Calculated properties

Task: estimate the MACE-MPA-0 (machine-learned potential) result for Sr5CaO6 in C2/m (-2% biaxial strain in the (010) plane).
Answer: energy relative to the unstrained cell 8.165 meV/atom and mean in-plane stress, positive in tension -3.969 GPa

Q: What does GFN1-xTB (tight binding) give for Ru9Al in P-6m2 (-1% biaxial strain in the (11-20) plane)?
A: The energy relative to the unstrained cell is 3.279 meV/atom and the mean in-plane stress, positive in tension is -4.314 GPa.

Q: What does EAM (force field) give for orthorhombic Ag3Co3W2 in #38 (+0.75% [100]/[001] shear strain) (remark: doubtful: the cells may differ in a second way, such as a distortion that only some of them made, so their differences needn't come from the stated change)?
A: The energy relative to the unstrained cell is -24.61 meV/atom and the shear stress is -3.578 GPa.

Q: What does MACE-MPA-0+D3(BJ) (machine-learned potential) give for Ba2OTe in P4/nmm (-1% biaxial strain in the (001) plane)?
A: The energy relative to the unstrained cell is 2.068 meV/atom and the mean in-plane stress, positive in tension is -1.061 GPa.

Q: What does MACE-MPA-0 (machine-learned potential) give for Hf2ZrTiN4 in C2/m (+1% uniaxial strain along [100])?
A: The energy relative to the unstrained cell is 1.082 meV/atom and the uniaxial stress, positive in tension is 3.052 GPa.

Q: What does PET-OMat-S (machine-learned potential) give for orthorhombic Mo5Ta3 in #44 (ε_biax = -1% in the (100) plane)?
A: The energy relative to the unstrained cell is 4.371 meV/atom and the mean in-plane stress, positive in tension is -4.260 GPa.

Q: What does SevenNet-l3i5 (machine-learned potential) give for VMo2S4 in C2/m (+1.2% uniaxial strain along [001])?
A: The energy relative to the unstrained cell is 0.931 meV/atom and the uniaxial stress, positive in tension is 1.544 GPa.

Task: estimate the PET-MAD-S 1.6 (machine-learned potential) result for Hf2ZrTiO8 in Pm (+1% uniaxial strain along [001]).
Answer: energy relative to the unstrained cell 0.273 meV/atom and uniaxial stress, positive in tension 0.418 GPa

Q: What does SevenNet-0 (machine-learned potential) give for cubic Fe4MnTi in #216 (+1.12% [001]/[110] shear strain)?
A: The energy relative to the unstrained cell is 0.318 meV/atom and the shear stress is 0.736 GPa.

Task: estimate the r2SCAN result for tetragonal Pb2Si13Sn in #111 (ε_biax = +2.4% in the (001) plane).
Answer: energy relative to the unstrained cell 10.99 meV/atom and mean in-plane stress, positive in tension 3.092 GPa

Task: estimate the MACE-MPA-0 (machine-learned potential) result for rhombohedral Hg3MgS2Se2 in #160 ((0001) in-plane biaxial strain of +2%, no out-of-plane cell relaxation).
Answer: energy relative to the unstrained cell 6.967 meV/atom and mean in-plane stress, positive in tension 1.912 GPa

Task: estimate the PBEsol result for Hf3Ga2 in P4/mbm (+3% biaxial strain in the (001) plane) (remark: doubtful).
Answer: energy relative to the unstrained cell 6.319 meV/atom

Task: estimate the PET-OMat-S (machine-learned potential) result for monoclinic Al6CoCu3Ni2 in #6 (ε_biax = +4.5% in the (001) plane).
Answer: energy relative to the unstrained cell 27.74 meV/atom and mean in-plane stress, positive in tension 7.747 GPa

Q: What does GFN1-xTB (tight binding) give for CV2 in P-3m1 (+2% biaxial strain in the (11-20) plane)?
A: The energy relative to the unstrained cell is 10.77 meV/atom and the mean in-plane stress, positive in tension is 4.537 GPa.

Q: What does PET-MAD-S 1.6 (machine-learned potential) give for scheelite-type barium molybdate(VI) in #88 (uniaxial [100] strain of -3%)?
A: The energy relative to the unstrained cell is 2.386 meV/atom and the uniaxial stress, positive in tension is -1.464 GPa.

Q: What does MACE-MPA-0 (machine-learned potential) give for rhombohedral Ba4BiO6 in #167 (ε_biax = +1.2% in the (10-10) plane)?
A: The energy relative to the unstrained cell is 2.050 meV/atom and the mean in-plane stress, positive in tension is 1.344 GPa.

Task: estimate the PET-OMat-S (machine-learned potential) result for trigonal Al6Cu3Pt in #156 (ε_biax = +1.2% in the (0001) plane).
Answer: energy relative to the unstrained cell 3.100 meV/atom and mean in-plane stress, positive in tension 2.661 GPa

Task: estimate the SevenNet-l3i5 (machine-learned potential) result for tetragonal MoNb2NiTi2 in #99 (ε_biax = -3% in the (110) plane).
Answer: energy relative to the unstrained cell 13.21 meV/atom and mean in-plane stress, positive in tension -4.659 GPa

Q: What does PBEsol give for trigonal Fe5Si in #164 (ε_biax = +1% in the (0001) plane)?
A: The energy relative to the unstrained cell is 2.896 meV/atom and the mean in-plane stress, positive in tension is 4.678 GPa.

Task: estimate the r2SCAN result for YRhH6 in R-3m (-3% uniaxial strain along [0001]).
Answer: energy relative to the unstrained cell 2.926 meV/atom and uniaxial stress, positive in tension -3.581 GPa

Task: estimate the PET-OMat-S (machine-learned potential) result for tetragonal PPt5Ti in #123 (ε_biax = +3% in the (001) plane).
Answer: energy relative to the unstrained cell 24.19 meV/atom and mean in-plane stress, positive in tension 8.160 GPa

Task: estimate the PET-OMAD-S (machine-learned potential) result for N-niobia ((100) in-plane biaxial strain of +3%, no out-of-plane cell relaxation).
Answer: energy relative to the unstrained cell 26.76 meV/atom and mean in-plane stress, positive in tension 9.429 GPa

Q: What does PET-OMat-S (machine-learned potential) give for tetrataenite (FeNi) (+3.38% [100]/[001] shear strain)?
A: The energy relative to the unstrained cell is 4.866 meV/atom and the shear stress is 4.122 GPa.

Task: estimate the N12 result for rhombohedral Si2Sn3 in #160 (uniaxial [11-20] strain of +0.8%).
Answer: energy relative to the unstrained cell 0.382 meV/atom and uniaxial stress, positive in tension 0.612 GPa